Computed values

Formula, Symmetry, System, Method, Remark, Result
trigonal NiCu2, P-3m1, uniaxially strained by +2.25% along [11-20], HSE06, -, "electronic DOS in a window of about ±0.2 eV centered on the Fermi energy 0.381 states/eV per atom; ⟨vF⟩ 7.266 10⁵ m/s; strain energy 1.715 meV per atom; uniaxial stress (+ tensile, − compressive) 2.725 GPa"
Y3IrNi2, P4/mmm, -, BEEF-vdW, doubtful, electronic DOS in a window of about ±0.2 eV centered on the Fermi energy 0.617 states/eV per atom
trigonal SnSeTe, P-3m1, under biaxial strain of +1.5% in the (0001) plane, HISS, doubtful, electronic DOS in a window of about ±0.2 eV centered on the Fermi energy 0.368 states/eV per atom
orthorhombic Pt2Ni2CuRu3, Fmmm, -, LDA, -, electronic DOS in a window of about ±0.2 eV centered on the Fermi energy 1.540 states/eV per atom